Calculated properties

According to DFT-LDA, VPdGa (P6_3/mmc, hexagonal) (remark: not the ground state; doubtful) has a calculated energy gap of 0.00 eV.
According to PBEsol+SOC, SmCo3B (Pm-3m, cubic) (in the SmRh3B lattice) has a net magnetization of 1.22 Bohr magnetons per atom.
At the GGA-PBEsol level, Cr3Al2Ga2 (Cmmm, orthorhombic) shows an enthalpy of formation of 0.11 eV/atom.
According to evGW0@r2SCAN, C20H20S2 (P-1, triclinic) (P = 1 GPa) has a calculated E_g^dir of 4.577 eV.
At the OFR2 level, FeV2Si2 (P4/mbm, tetragonal) shows a net magnetization of 0.29 Bohr magnetons per atom.
According to GGA-PBEsol, Mn3Cu3Se8 (R-3m, rhombohedral) (↑↑↓ spin order) has a calculated energy gap of 0.00 eV.
At the PET-MAD-S 1.6 (machine-learned potential) level, Zr3TiHf2Ge4 (Amm2, orthorhombic) shows an atomic volume of 18.7 Å³ per atom.
According to r²SCAN, Ta4Ni (I4/m, tetragonal) (in the Ta4Pd lattice) has an average distance from each atom to its closest neighbor of 2.798 Å and an average of the 14 shortest interatomic distances from the Ni site of 3.014 Å.
At the PBEsol+D3(BJ) level, C4H12Br4CuN2 (C2/c, monoclinic) (P = 9 GPa) shows a largest local spin magnetic moment μ_spin of 0.397 μB.
At the PBEsol+DMFT level, Mn2Ir2Co2GaSi (P-4m2, tetragonal) (+1.5% (001) biaxial strain, out-of-plane dimension fixed) shows a max. long-lived d moment (PM state) of 3.651 μB and a maximum instantaneous local moment of a d shell of 3.797 μB.
At the PET-OMat-S (machine-learned potential) level, ScPd2 (Fd-3m, cubic) shows an isotropic aggregate V_P of 4.964 km/s, an isotropic aggregate V_S of 2.473 km/s and a Debye temperature derived from elastic moduli of 317.9 K.
According to MS-B86bl, Ta3Ru2 (R-3m, rhombohedral) has a calculated energy gap of 0.00 eV.